Simulation summary

Calculations on HF adsorbed on amorphous HfO2 with 6.7 OH per nm² (coverage 0.84 per nm², intact) with rev-vdW-DF2//r2SCAN+rVV10 (remark: not checked against measurements; partly dissociated, with a bond stretched by over 18%; one small patch, and a learned potential made the glass; at best metastable, as a reacted form is lower in r2SCAN+rVV10) yield an adsorption energy (negative if bound) of -0.91 eV. Calculations on the removal of one surface atom as CF2(g) on initially bare diamond(100), with symmetric dimers (2×1), after adsorbing 15.8 F per nm² (1.01 nm² cell) with r2SCAN+rVV10 (remark: not checked against measurements; an upper bound; r2SCAN+rVV10's magnetism here may be an artefact) yield a removal energy (at the easiest site found, with any ligands taken from the surface) of 7.65 eV. With hybrid DFT (HSE06), we obtain for a Hᵢ-V_Al pair in sapphire (alumina) (net charge 0, spin quantum number 1, approx. C1 local symmetry) (remark: the ground state is unsure) a net spin on all the Al atoms of -0.03 electrons, a net spin on all the H atoms of 0.00 electrons and a net spin on all the O atoms of 2.03 electrons. With HSE06 (partly with r2SCAN force constants) + T-matrix and Boltzmann transport, we obtain for Fe_Ga in ZnInGaO₄ (indium gallium zinc oxide) [R3m] (ordered structure, neutral defect, 5 unpaired electrons, directionally averaged) (remark: the same calculation in r2SCAN missed its lab check; leaves out scattering by the defect's spin or reorientation; the real, disordered material conducts heat much less well) a lattice thermal conductivity at 300 K (1e17 defects/cm³) of 25.4 W/(m K), a lattice thermal conductivity at 300 K (1e18 defects/cm³) of 25.4 W/(m K), a lattice thermal conductivity at 300 K (1e19 defects/cm³) of 25.4 W/(m K), a lattice thermal conductivity at 300 K (1e20 defects/cm³) of 25.2 W/(m K) and a lattice thermal conductivity at 300 K (1e21 defects/cm³) of 23.9 W/(m K). With ωB97M-V//ωB97X-D3(BJ), we obtain for the gas-phase dissociative ionization e⁻ + TiF4(NCMe) → TiF4⁺ + MeCN + 2 e⁻ (NCMe: acetonitrile) (remark: not checked against measurements) a thermochemical threshold energy at 0 K of 14.89 eV. Calculations on a C atom (bonded to H, 2 C and Zr; one of 10 alike) of gaseous dichlorobis(cyclopentadienyl)zirconium (ZrCp2Cl2) (isolated molecule) with r2SCAN ΔSCF on r2SCAN+rVV10 geometries (remark: its lab check passed, but lacked some of these elements) yield a core-level C 1s binding energy (from the vacuum level, calibrated to one measured line) of 290.52 eV, a core-level C 1s binding-energy shift (relative to C bonded to 4 H in gaseous CH4) of -0.32 eV, an initial-state part of the C 1s shift (relative to C bonded to 4 H in gaseous CH4) of 1.35 eV and a final-state (screening) part of the C 1s shift (relative to C bonded to 4 H in gaseous CH4) of -1.67 eV. Calculations on C_N in h-boron nitride [P6₃/mmc] with DD-RSH-CAM (remark: this method missed its lab check on levels) yield a zero phonon line (electron capture at charge 0) of 3.49 eV, a relaxation energy (electron capture at charge 0) of 0.47 eV, a mean phonon energy (electron capture at charge 0) of 164 meV, a lower bound on the Huang Rhys factor (electron capture at charge 0) of 2.9, a classical barrier to nonradiative capture (electron capture at charge 0) of 4.81 eV and an emission peak if radiative (electron capture at charge 0) of 3.01 eV. With r2SCAN+rVV10, we obtain for Sn(tBu)(NMe2)3 adsorbed on α-cristobalite SiO2(101) with 4.9 single silanols per nm² (coverage 0.61 per nm², intact) a shortest hydrogen bond (O-H···N, from the surface's H to the acceptor) of 1.59 Å, a largest change in Sn-N bond length on adsorption of 0.060 Å, a largest change in C-N bond length on adsorption of 0.023 Å and a largest change in Sn-C bond length on adsorption of 0.011 Å. Calculations on Al2Ti [Cmmm] (with the a axis shorter than b) with PBEsol + defect scattering theory (remark: not checked against measurements) yield a residual resistivity per at.% of excess Al (dilute limit, with Al on Ti's site as the compensating defect) of 39.0 μΩ cm. Calculations on the DEA reaction of an isolated Cu(NH₂) molecule yielding Cu⁻ and neutral NH₂ with ωB97M-V//ωB97X-D3(BJ) (remark: not checked against measurements) yield a thermochemical threshold energy at 0 K of 1.48 eV. Calculations on the gas-phase ion-pair formation e⁻ + TiCl(OMe)3 → Ti(OMe)3⁺ + Cl⁻ + e⁻ with PBE0-D3(BJ)//ωB97X-D3(BJ) (remark: not checked against measurements) yield a thermochemical threshold energy at 0 K of 7.36 eV. With B2GP-PLYP-D3(BJ)//ωB97X-D3(BJ), we obtain for the OH⁺ + Os(OH)₃ + 2e⁻ fragmentation channel of gas-phase Os(OH)₄ under electron impact (remark: not checked against measurements; a ground state's spin is unsure) a thermochemical threshold energy at 0 K of 16.05 eV. Calculations on Ru-site W at an ⟨a⟩ edge dislocation of the prismatic slip system in Ru (ruthenium) [P6₃/mmc] (b = 1/3⟨11-20⟩, line direction [0001], slip plane (11̄00), one defect per 8.5 Å of dislocation line) with DFT (PBEsol) yield a distance from W to its nearest atom (in the bulk) of 2.64 Å and a Löwdin charge of W (in the bulk) of 0.20 e. With hybrid DFT (HSE06), we obtain for a Hᵢ-B_Si pair in 3C-silicon carbide (most stable geometry for each charge state) (remark: not checked against measurements) a change in formation energy at a hydrostatic volume change of -1.5% (charge 0) of -32 meV, a change in formation energy at a hydrostatic volume change of +1.5% (charge 0) of 28 meV, a change in formation energy at -2% biaxial strain in the (001) plane in the most favourable orientation (charge 0) of -76 meV, a change in formation energy at +2% biaxial strain in the (001) plane in the most favourable orientation (charge 0) of 37 meV, a change in formation energy at -1% strain under uniaxial stress along [110] in the most favourable orientation (charge 0) of -74 meV and a change in formation energy at +1% strain under uniaxial stress along [110] in the most favourable orientation (charge 0) of -49 meV. With scalar-relativistic r2SCAN, we obtain for an isolated pair of neutral H and Rh atoms (lowest electronic state found, spin-unrestricted) an expectation value of S² (0.6 Å apart) of 2.00, an expectation value of S² (0.7 Å apart) of 2.00, an expectation value of S² (0.8 Å apart) of 2.00, an expectation value of S² (0.9 Å apart) of 2.00, an expectation value of S² (1 Å apart) of 2.00 and an expectation value of S² (1.1 Å apart) of 2.00. With r2SCAN+rVV10 on r2SCAN geometries, we obtain for an interstitial Mo in organosilicate glass (SiCOH) with CH₂ making up a quarter of the inter-silicon bridges (charge state +1, averaged over cells) (remark: not checked against measurements; the glass is a bond-switching model; an electronic state is unsure) a barrier to migrate 10 Å from its lowest site of 1.10 eV. With DFT (r2SCAN), we obtain for the (110) surface of CaF₂ (calcium fluoride) [Fm3̄m] (fluorite-type structure, 15.4 Å slab, with a stepped cut in a cell of 3.84 × 10.87 Å, for the outermost F atom) a Bader charge of -0.86 e and a shortest F-Ca distance of 2.353 Å. With rev-vdW-DF2, we obtain for Al(iPr-amd)(C2H5) adsorbed on Al-terminated θ-CuAl2(001) (iPr-amd: N,N'-diisopropylacetamidinate) a longest C-N bond length within the adsorbate of 1.56 Å. Calculations on an isolated pair of neutral K and Rb atoms (lowest electronic state found, classical scattering by the repulsive part of the potential, by centre-of-mass energy) with scalar-relativistic r2SCAN (remark: not checked against measurements) yield a momentum-transfer cross section (at 100 eV) of 4.59 Å², a momentum-transfer cross section (at 300 eV) of 2.57 Å², a momentum-transfer cross section (at 1000 eV) of 1.22 Å² and a momentum-transfer cross section (at 3000 eV) of 0.584 Å². With PBEsol ΔSCF on r2SCAN+rVV10 geometries, we obtain for a surface Ni atom (bonded to H, 6 Al and 4 Ni, and to Si of the adsorbate; 0.1 Å above the adsorbate-free surface's top heavy atom; one of 2 alike) beside intact adsorbed SiH3Cl on clean NiAl(110) (adsorbate coverage of 1.08 per nm²) (remark: its lab check passed, but had no case like this; partly dissociated, with a bond stretched by over 18%; at best metastable, as a reacted form is lower) a core-level Ni 2p3/2 binding energy (from the Fermi level, calibrated to one measured line) of 853.35 eV and a core-level Ni 2p3/2 binding-energy shift (relative to the substrate's own line) of 0.48 eV. Calculations on a C atom (in C2H6NSi; bonded to 3 H and N; one of 2 alike) of reacted SiH3(NMe2) (split into C2H6NSi (on Rh) and 3 × H (on Rh)) on bare Rh(111) surface (adsorbate coverage of 1.01 per nm²) with r2SCAN ΔSCF on r2SCAN+rVV10 geometries (remark: not checked against measurements; other products may be lower; the hole is probably overscreened in this small cell; a charge-transfer final state, so the main line may lie higher) yield a core-level C 1s binding-energy shift (relative to C bonded to 3 H and N in gaseous SiH3(NMe2), after adding the adsorbate-free surface's work function) of -0.60 eV and a final-state (screening) part of the C 1s shift (relative to C bonded to 3 H and N in gaseous SiH3(NMe2), after adding the adsorbate-free surface's work function) of -1.66 eV. Calculations on P_F in rutile magnesium fluoride with DD-RSH-CAM yield a zero phonon line (electron capture at charge +3) of 7.47 eV, a relaxation energy (electron capture at charge +3) of 2.08 eV, a mean phonon energy (electron capture at charge +3) of 60 meV, a lower bound on the Huang Rhys factor (electron capture at charge +3) of 34.5, a classical barrier to nonradiative capture (electron capture at charge +3) of 3.50 eV and an emission peak if radiative (electron capture at charge +3) of 5.39 eV. With r2SCAN+rVV10, we obtain for a Si dangling bond backed by three Si atoms near the interface of SiO₂ on Si₀.₇₅Ge₀.₂₅(001) under strain to Si (0.8 Å into the Si0.75Ge0.25 from interface 2, total charge 0, reaction: Si-F + H2O → Si-OH + HF) (remark: one path at one site in one model; may include a change elsewhere in the stack; not checked against measurements) an energy of the initial state relative to the neutral passivated site alone and H2O in the gas of 0.20 eV, an energy of the transition state relative to the neutral passivated site alone and H2O in the gas of 0.91 eV and an energy of the final state relative to the neutral passivated site alone and H2O in the gas of 0.53 eV. With DFT (r2SCAN), we obtain for an In atom (bonded to 6 O; to 5 O without the defect; 3.90 Å from the defect) at an O vacancy holding one H (charge +1; as H on metal; the missing O was bonded to 1 Ga and 3 Zn; nearest metals Zn at 1.7 Å, Zn at 1.9 Å, Zn at 2.2 Å, Ga at 2.9 Å and Zn at 2.9 Å) in amorphous In-Ga-Zn-O (In:Ga:Zn = 1:3:6) (remark: such values missed their lab check, which had only other elements; a learned potential made the glass) a quadrupole coupling C_Q of ¹¹⁵In of 206 MHz and a field-gradient asymmetry η of 0.17.